{"compound": "Ti2FeCo3", "space_group": "P-3m1", "method": "r2SCAN meta-GGA", "Ti–Co nearest-neighbor distance [Å]": 2.50, "Fe–Co nearest-neighbor distance [Å]": 2.54}
{"compound": "Hf4InGaN2", "space_group": "P-6m2", "method": "r2SCAN meta-GGA", "C11 [GPa]": 305, "C12 [GPa]": 85.2, "C13 [GPa]": 106, "C33 [GPa]": 270, "C44 [GPa]": 113}
{"compound": "GdBi3V4O16", "space_group": "C222", "method": "r2SCAN meta-GGA", "spontaneous magnetization [T]": 0.24}
{"compound": "NaCu(SO4)F", "space_group": "C2/c", "method": "r²SCAN+U", "average atomic basin volume of sodium from Bader analysis [Å³]": 8.6, "average atomic basin volume of copper from Bader analysis [Å³]": 9.1, "average atomic basin volume of sulfur from Bader analysis [Å³]": 3.5, "average atomic basin volume of oxygen from Bader analysis [Å³]": 14.7, "average atomic basin volume of fluorine from Bader analysis [Å³]": 12.6}
{"compound": "Pb2OICl", "space_group": "Cmme", "method": "r²SCAN+rVV10", "energy above the ground-state hull [meV per atom]": 7, "E_coh per atom [eV atom⁻¹]": 3.57, "crystallographic density Dx [g/cm^3]": 7.32, "DFT+SOC formation energy [eV atom⁻¹]": -1.093}
{"compound": "Y4SnGe2", "space_group": "I-42d", "method": "r2SCAN meta-GGA", "remark": "metallic, and in good metals electrons carry most of the heat", "K/G": 1.62, "speed of sound (longitudinal) [km s⁻¹]": 4.68, "transverse sound velocity [km s⁻¹]": 2.72, "average acoustic velocity [km s⁻¹]": 3.02, "characteristic Debye temperature Θ [K]": 303, "theoretical minimum κL [W m⁻¹ K⁻¹]": 0.64}
{"compound": "Cs2Se3", "space_group": "Cmc2_1", "method": "r²SCAN+rVV10", "K/G": 1.92, "speed of sound (longitudinal) [km s⁻¹]": 2.34, "transverse sound velocity [km s⁻¹]": 1.30, "average acoustic velocity [km s⁻¹]": 1.45, "characteristic Debye temperature Θ [K]": 129, "theoretical minimum κL [W m⁻¹ K⁻¹]": 0.25}
{"compound": "RuCuZn4", "space_group": "Cmmm", "method": "r2SCAN meta-GGA", "Re(ε) at 633 nm": -0.11, "imaginary part of the dielectric constant at a wavelength of 633 nm": 16}
{"compound": "Ac2SnBr8", "space_group": "C2/m", "method": "r²SCAN+rVV10", "energy above the ground-state hull [meV per atom]": 60, "E_coh per atom [eV atom⁻¹]": 4.00, "crystallographic density Dx [g/cm^3]": 5.40, "DFT+SOC formation energy [eV atom⁻¹]": -1.899}
{"compound": "Pr2Fe2O3S2", "space_group": "I4/mmm", "method": "r2SCAN meta-GGA", "remark": "4f levels left out; 4f moments left out", "pressure coefficient of the band gap dE_g/dP [meV/GPa]": -3.0, "calculated change in band gap per unit volumetric strain [eV]": 0.27, "calculated hydrostatic deformation potential of the lowest direct gap (dE/d ln V) [eV]": 0.23, "volume dependence of the magnetic moment, ∂ln m/∂ln V": 0.12, "B [GPa]": 89.6}
{"compound": "YAuZn2Al", "space_group": "Imm2", "method": "r2SCAN meta-GGA", "DOS(EF) (with SOC) [per eV per atom]": 0.44}
{"compound": "Zr2ZnP", "space_group": "Amm2", "method": "r2SCAN meta-GGA", "electronic DOS at the Fermi energy [per eV per atom]": 0.55}